Calculated properties

With B3LYP-D4/C-PCM with no outer waters, we obtain for [VO$_{3}$Cl]2− in water (tetrahedral geometry, singlet state) a zero-point energy of 25.7 kJ/mol and a coordination number of V of 4.